Computed values

Within DFT (PBEsol), rutile-phase TiO₂ containing 1 In in place of Ti and 1 Cl in place of O per 16 formula units (lowest-energy configuration found, relaxed to zero stress, space group Cm, parent rutile axes with a ≤ b) (remark: not checked against measurements; the rutile cell can't hold a distortion that may lower it; undoped rutile TiO2 comes out much too soft; includes local shifts around the defects) is found to have a site-averaged Ti polar displacement δa of 0.010 Å, a site-averaged Ti polar displacement δb of 0.038 Å and a mean Ti polar displacement along the c axis of 0.000 Å. Within DFT (PBEsol), a perovskite-type SrTiO₃/SrZrO₃ superlattice with (001) interfaces (period of 3 and 1 cation planes, no applied stress, Pc, pseudocubic lattice vectors with a ≤ b) (remark: not checked against measurements; omits the quantum motion that keeps real SrTiO3 non-polar) is found to have a site-averaged Ti polar displacement δa of 0.094 Å, a site-averaged Ti polar displacement δb of 0.094 Å and a mean Ti polar displacement along the c axis of 0.009 Å. perovskite CaTiO3 with 1 Ce for Ti in 8 formula units (stress-free, space group P1, pseudocubic axes a ≤ b ≤ c) was studied in DFT-LDA (remark: not checked against measurements; includes local shifts around the defects), where its site-averaged Ti polar displacement δa equals 0.014 Å, its site-averaged Ti polar displacement δb equals 0.066 Å and its mean Ti polar displacement along the c axis equals 0.007 Å. Ruddlesden-Popper Sr4Ti3O10 with 1 Ba for Sr in 2 formula units (stress-free, space group Amm2, the ideal Ruddlesden-Popper cell's axes a ≤ b) was studied in DFT (PBEsol) (remark: not checked against measurements; includes local shifts around the defects), where its site-averaged Ti polar displacement δa equals 0.000 Å, its site-averaged Ti polar displacement δb equals 0.000 Å, its mean Ti polar displacement along the c axis equals 0.002 Å and its ionic polarization calculated from formal charges equals 0.5 μC/cm2.